DFT results

Na2MnI6 [Fm-3m] was studied in SevenNet-l3i5 (machine-learned potential) (remark: without LO-TO splitting), where its top optical phonon equals 188 cm⁻¹.
LuBiO2 [R-3m] (+0.75% uniaxial strain along [0001]) was studied in r2SCAN, where its mean transverse strain equals -0.174 %.
In1 Pt2 Sc3 [P4/mmm, no. 123] was studied in MN12-SX, where its calculated band gap equals 0.00 eV.
Cu4 Ir1 Nb1 [F-43m, no. 216] was studied in PET-OMat-S (machine-learned potential), where its volume equals 13.0 Å³ per atom.